First-principles data

* ScCoGe (space group Pnma): DFT-r2SCAN mean atomic volume 15.2 Å^3/atom
* C2I (space group #51): r2SCAN+rVV10 net magnetization 0.00 μB/atom
* ordered Mg0.5Zn0.5S (space group #122): G0W0 with the Wannier-Mott model (from r2SCAN) (remark: with the Wannier-Mott model standing in for that equation) computed optical gap E_opt from G_0W_0 plus the Bethe-Salpeter equation 4.44 eV
* Sc-Cu-Sn compound Sc3Cu4Sn3 (space group #156): DFT-r2SCAN formation enthalpy -0.49 eV/atom